hybrid DFT (HSE06) predicts that a Co-for-Zn substitution in B4 ZnO (charge +1, spin 2, about Cs symmetry, nucleus: Zn with 4 O at 1.96 to 2.02 Å, 3.24 Å from the atom with the most spin) has a quadrupole coupling eQVzz/h of ⁶⁷Zn of 10.9 MHz, a field-gradient asymmetry η of 0.18, a net spin on the atom (in its Voronoi cell) of 0.005 electrons, a net p spin on the atom (in its PAW sphere) of 0.002 electrons and a net d spin on the atom (in its PAW sphere) of 0.003 electrons.
DD-PBE0 on HSE06 geometries gives an Ag-for-Ga substitution in InGaZnO4 (indium gallium zinc oxide) [P2/m, monoclinic] (Ga and Zn ordered in rows, charge +1, spin 1/2, about Cs symmetry, nucleus: Zn with 4 O at 1.95 to 1.99 Å, 1.99 Å from the atom with the most spin, mean of 2 alike) a quadrupole coupling eQVzz/h of ⁶⁷Zn of 11.0 MHz and a net spin on the atom (in its Voronoi cell) of 0.011 electrons.